DFT results

formula  space group  functional  remark  energy of mixing from Sc2SnO2 and Sc2SiO2 in the I4/mmm structure [meV/atom]
Sc4SnSiO4  Cmmm  MACE-MPA-0 (machine-learned potential)  doubtful: the cell and its end members may not have kept one structure  -5.498